{"formula": "an extra Mn atom in fluorosilicate glass (SiOF) with 7% F", "case": "charge +1, mean over cells' lowest sites", "xc": "r2SCAN", "remark": "this method missed its lab check; the glass is a bond-switching model", "first-neighbour distance of the Mn atom [Å]": 2.30}